tetragonal Li2BaGeO4 (100) surface [I-42m, no. 121], 5.4 Å film by HSE06 => calculated band gap 4.27 eV